{"compound": "cubic nickel (Ni)", "space_group": "Fm-3m", "system": "vacancy-mediated Mg diffusion on the Ni sublattice, path: the lowest for long-range travel", "method": "RPBE", "remark": "this method missed its lab check", "lowest principal component of the activation elastic dipole tensor, transition state minus the orientation average of the ground state (positive if the crystal expands) [eV]": -2.1, "intermediate principal component of the activation elastic dipole, saddle point minus orientation-averaged ground state (positive if it expands the crystal) [eV]": 0.7, "largest principal value of the saddle-point elastic dipole tensor relative to the orientationally averaged ground-state dipole tensor (positive for lattice expansion) [eV]": 7.5}
{"compound": "fcc silver", "system": "vacancy-mediated Cr diffusion on the Ag sublattice, path: the lowest for long-range travel", "method": "DFT-PBEsol", "remark": "a rival form or path lies close; this method missed its lab check", "lowest principal component of the activation elastic dipole tensor, transition state minus the orientation average of the ground state (positive if the crystal expands) [eV]": -0.3, "intermediate principal component of the activation elastic dipole, saddle point minus orientation-averaged ground state (positive if it expands the crystal) [eV]": 0.7, "largest principal value of the saddle-point elastic dipole tensor relative to the orientationally averaged ground-state dipole tensor (positive for lattice expansion) [eV]": 5.9}
{"compound": "theta-aluminum oxide", "space_group": "C2/m", "system": "Pd_i migration, path: the lowest for long-range travel along one line, charge 0", "method": "DFT-PBEsol", "remark": "not checked against measurements", "lowest principal component of the activation elastic dipole tensor, transition state minus the orientation average of the ground state (positive if the crystal expands) [eV]": -2.8, "intermediate principal component of the activation elastic dipole, saddle point minus orientation-averaged ground state (positive if it expands the crystal) [eV]": -1.9, "largest principal value of the saddle-point elastic dipole tensor relative to the orientationally averaged ground-state dipole tensor (positive for lattice expansion) [eV]": -0.5}
{"compound": "wurtzite beryllium oxide", "space_group": "P6_3mc", "system": "vacancy-mediated Li diffusion on the Be sublattice, path: the lowest for long-range travel within one plane, charge -3", "method": "DFT-PBEsol", "remark": "the pair may not be bound; a rival form or path lies close; not checked against measurements", "lowest principal component of the activation elastic dipole tensor, transition state minus the orientation average of the ground state (positive if the crystal expands) [eV]": -6.0, "intermediate principal component of the activation elastic dipole, saddle point minus orientation-averaged ground state (positive if it expands the crystal) [eV]": -1.7, "largest principal value of the saddle-point elastic dipole tensor relative to the orientationally averaged ground-state dipole tensor (positive for lattice expansion) [eV]": 4.9}
{"compound": "rutile GeO2", "space_group": "P42/mnm", "system": "Ag migration by the interstitial mechanism, path: the lowest for long-range travel along one line, charge +1", "method": "DFT-HSE06", "remark": "a rival form or path lies close; not checked against measurements", "lowest principal component of the activation elastic dipole tensor, transition state minus the orientation average of the ground state (positive if the crystal expands) [eV]": -5.0, "intermediate principal component of the activation elastic dipole, saddle point minus orientation-averaged ground state (positive if it expands the crystal) [eV]": 1.2, "largest principal value of the saddle-point elastic dipole tensor relative to the orientationally averaged ground-state dipole tensor (positive for lattice expansion) [eV]": 9.4}
{"compound": "rutile tin dioxide", "system": "vacancy-mediated S diffusion on the O sublattice, path: the lowest for long-range travel along one line, charge +2", "method": "DFT-HSE06", "remark": "a rival form or path lies close; not checked against measurements", "lowest principal component of the activation elastic dipole tensor, transition state minus the orientation average of the ground state (positive if the crystal expands) [eV]": -16.2, "intermediate principal component of the activation elastic dipole, saddle point minus orientation-averaged ground state (positive if it expands the crystal) [eV]": 5.2, "largest principal value of the saddle-point elastic dipole tensor relative to the orientationally averaged ground-state dipole tensor (positive for lattice expansion) [eV]": 13.5}
{"compound": "zinc-blende ZnS", "space_group": "F-43m", "system": "Na_i migration, path: the lowest for long-range travel, charge +1", "method": "DFT-PBEsol", "remark": "not checked against measurements", "lowest principal component of the activation elastic dipole tensor, transition state minus the orientation average of the ground state (positive if the crystal expands) [eV]": -1.8, "intermediate principal component of the activation elastic dipole, saddle point minus orientation-averaged ground state (positive if it expands the crystal) [eV]": 3.6, "largest principal value of the saddle-point elastic dipole tensor relative to the orientationally averaged ground-state dipole tensor (positive for lattice expansion) [eV]": 9.3}
{"compound": "CuAu-I ordered GaInAs2", "space_group": "P-4m2", "system": "interstitial vanadium diffusion, an ordered alloy, path: the lowest for long-range travel within one plane, charge +2", "method": "DFT-HSE06", "remark": "an unconfirmed saddle; not checked against measurements", "lowest principal component of the activation elastic dipole tensor, transition state minus the orientation average of the ground state (positive if the crystal expands) [eV]": 3.6, "intermediate principal component of the activation elastic dipole, saddle point minus orientation-averaged ground state (positive if it expands the crystal) [eV]": 5.1, "largest principal value of the saddle-point elastic dipole tensor relative to the orientationally averaged ground-state dipole tensor (positive for lattice expansion) [eV]": 6.8}
{"compound": "Si2N2O", "space_group": "Cmc21", "system": "B migration by the interstitial mechanism, path: the lowest for long-range travel along one line, charge +3", "method": "DFT-HSE06", "remark": "a rival form or path lies close; not checked against measurements", "lowest principal component of the activation elastic dipole tensor, transition state minus the orientation average of the ground state (positive if the crystal expands) [eV]": -12.2, "intermediate principal component of the activation elastic dipole, saddle point minus orientation-averaged ground state (positive if it expands the crystal) [eV]": -5.5, "largest principal value of the saddle-point elastic dipole tensor relative to the orientationally averaged ground-state dipole tensor (positive for lattice expansion) [eV]": 15.7}
{"compound": "cubic cadmium telluride", "system": "vacancy-mediated P diffusion on the Te sublattice, path: the lowest for long-range travel, charge +1", "method": "DFT-PBEsol", "remark": "not checked against measurements", "lowest principal component of the activation elastic dipole tensor, transition state minus the orientation average of the ground state (positive if the crystal expands) [eV]": -10.5, "intermediate principal component of the activation elastic dipole, saddle point minus orientation-averaged ground state (positive if it expands the crystal) [eV]": -8.8, "largest principal value of the saddle-point elastic dipole tensor relative to the orientationally averaged ground-state dipole tensor (positive for lattice expansion) [eV]": -1.5}